DFT results

compound & symmetry & case & method & remark & result \\
\hline
AgCu3O2 & Cmce & -1% biaxial strain in the (001) plane & DFT-r2SCAN & - & harmonic average of the effective mass of holes over crystal directions 0.526 mₑ; energy relative to the unstrained structure 0.427 meV per atom; average in-plane stress (tensile positive) -0.471 GPa \\
WMoSe2Te2 & P-6m2 & - & LDA (VWN) & - & harmonic average of the effective mass of holes over crystal directions 0.592 mₑ \\
LiAgIn$_{2}$Se$_{4}$ & I$\bar{4}$ & - & r²SCAN+D3(BJ) & - & harmonic average of the effective mass of holes over crystal directions 0.414 mₑ \\
ordered Al$_{2}$S$_{1.5}$Se$_{1.5}$ & P2/m & +1.5% uniaxial strain along [100] & PBEsol+D3(BJ) & doubtful & harmonic average of the effective mass of holes over crystal directions 0.460 mₑ \\
ordered CdS$_{0.8}$Se$_{0.2}$ & Cm & +3% biaxial strain in the (010) plane & DFT-r2SCAN & - & harmonic average of the effective mass of holes over crystal directions 0.344 mₑ; energy relative to the unstrained structure 12.14 meV per atom; average in-plane stress (tensile positive) 2.639 GPa \\
Ge$_{2}$ZrSiO$_{6}$ & Pmm2 & on the lattice of Ge2ZrTiO6 & DFT-PBEsol & - & harmonic average of the effective mass of holes over crystal directions 0.690 mₑ \\
ordered Sn$_{0.5}$Ge$_{0.5}$Se$_{0.5}$Te$_{0.5}$ & Pm & - & DFT (LDA) & doubtful: the gap is so narrow that the bands may be inverted & harmonic average of the effective mass of holes over crystal directions 0.263 mₑ \\
Pb$_{2}$BiTaO$_{6}$ & Amm2 & - & DFT-PBEsol & - & harmonic average of the effective mass of holes over crystal directions 0.594 mₑ \\
cristobalite-type boron orthophosphate & I$\bar{4}$ & -1% uniaxial strain along [110] & RPBE & doubtful & harmonic average of the effective mass of holes over crystal directions 3.786 mₑ \\
B$_{12}$GeC$_{2}$ & Cm & +2.4% uniaxial strain along [001], other dimensions held & DFT-PBEsol & doubtful & harmonic average of the effective mass of holes over crystal directions 0.659 mₑ \\
ordered Hf$_{0.25}$Zr$_{0.75}$O$_{2}$ & P$\bar{4}$2m & - & DFT-PBE & doubtful & harmonic average of the effective mass of holes over crystal directions 1.518 mₑ \\
Zr3Si3N8 & Pm & - & DFT-PBEsol & doubtful & harmonic average of the effective mass of holes over crystal directions 1.619 mₑ \\
Ta2O5 & Pmmn & +1.5% biaxial strain in the (010) plane & DFT-PBE & - & harmonic average of the effective mass of holes over crystal directions 2.474 mₑ; energy relative to the unstrained structure 5.263 meV per atom; average in-plane stress (tensile positive) 4.078 GPa \\
In2Ga3AsN4 & P1 & - & DFT-PBE & doubtful: the gap is so narrow that the bands may be inverted & harmonic average of the effective mass of holes over crystal directions 0.088 mₑ \\
GeCSi$_{2}$O$_{8}$ & P3 & at 15 GPa & DFT-r2SCAN & - & harmonic average of the effective mass of holes over crystal directions 1.708 mₑ \\
ordered Al$_{0.5}$Ga$_{0.5}$P$_{0.75}$As$_{0.25}$ & Pm & +1.6% uniaxial strain along [100], other dimensions held & DFT (LDA) & - & harmonic average of the effective mass of holes over crystal directions 0.284 mₑ; energy relative to the unstrained structure 2.897 meV per atom; stress along the uniaxial loading direction (positive for tension) 2.794 GPa \\
boron nitride & P$\bar{6}$m2 & +4.5% biaxial strain in the (0001) plane, other dimensions held & DFT (LDA) & doubtful & harmonic average of the effective mass of holes over crystal directions 0.963 mₑ \\
ordered In$_{0.5}$Ga$_{0.5}$S & - & two-dimensional crystal & PBEsol+D3 & - & harmonic average of the effective mass of holes over crystal directions 3.435 mₑ \\
ordered Ge$_{0.5}$Si$_{0.5}$O$_{2}$ & C222$_{1}$ & +1% uniaxial strain along [001] & DFT-PBEsol & - & harmonic average of the effective mass of holes over crystal directions 2.597 mₑ; energy relative to the unstrained structure 0.012 meV per atom; stress along the uniaxial loading direction (positive for tension) 0.418 GPa \\
Y4Sc3InN8 & P2/m & +2% uniaxial strain along [001], other dimensions held & DFT-PBEsol & - & harmonic average of the effective mass of holes over crystal directions 0.433 mₑ; energy relative to the unstrained structure 5.577 meV per atom; stress along the uniaxial loading direction (positive for tension) 7.091 GPa \\
NaBiSn$_{2}$O$_{6}$ & P4mm & at 4.5 GPa & DFT-PBE & - & harmonic average of the effective mass of holes over crystal directions 1.919 mₑ \\
Bi$_{2}$Al$_{4}$O$_{9}$ & Pbam & +2% uniaxial strain along [010] & DFT-r2SCAN & - & harmonic average of the effective mass of holes over crystal directions 1.893 mₑ; energy relative to the unstrained structure 2.421 meV per atom; stress along the uniaxial loading direction (positive for tension) 3.260 GPa \\
cesium sodium lanthanum chloride & P4/mmm & at 2 GPa & DFT-r2SCAN & doubtful & harmonic average of the effective mass of holes over crystal directions 4.317 mₑ \\
BaAl$_{2}$ZrO$_{6}$ & R32 & - & SCAN & - & harmonic average of the effective mass of holes over crystal directions 1.044 mₑ \\
BaTiO$_{2}$S & P4/mmm & - & PBE+U & - & harmonic average of the effective mass of holes over crystal directions 0.616 mₑ; polycrystalline shear modulus in the Voigt-Reuss-Hill approximation 67.79 GPa; Hill Young's modulus E$_{H}$ 169.0 GPa; single-crystal elastic constant C11 212.0 GPa; single-crystal elastic constant C12 135.8 GPa \\
YAlN$_{2}$ & R$\bar{3}$m & - & DFT-PBEsol & - & harmonic average of the effective mass of holes over crystal directions 0.449 mₑ \\
ordered Ba$_{0.5}$Sr$_{0.5}$Zr$_{0.5}$Ti$_{0.5}$O$_{3}$ & Pmm2 & -1.6% uniaxial strain along [001] & LAK & - & harmonic average of the effective mass of holes over crystal directions 1.381 mₑ \\
ordered SrHf$_{0.5}$Zr$_{0.5}$O$_{3}$ & P4/mmm & - & DFT-PBE & doubtful & harmonic average of the effective mass of holes over crystal directions 1.259 mₑ \\
ordered CsSn$_{0.5}$Ge$_{0.5}$Br$_{3}$ & P4/m & +2.4% biaxial strain in the (100) plane & DFT-PBEsol & doubtful: the gap is so narrow that the bands may be inverted & harmonic average of the effective mass of holes over crystal directions 0.049 mₑ \\
ordered Mg$_{0.5}$Zn$_{0.5}$O & C2/m & +1.5% biaxial strain in the (001) plane & DFT-r2SCAN & - & harmonic average of the effective mass of holes over crystal directions 1.620 mₑ \\
wurtzite AlN & P63mc & -1.6% uniaxial strain along [11-20] & r²SCAN+D3(BJ) & - & harmonic average of the effective mass of holes over crystal directions 0.689 mₑ \\
K$_{4}$AgAuBi$_{2}$ & C2/m & +0.5% biaxial strain in the (100) plane & DFT-PBE & - & harmonic average of the effective mass of holes over crystal directions 1.142 mₑ; energy relative to the unstrained structure 0.079 meV per atom; average in-plane stress (tensile positive) 0.110 GPa \\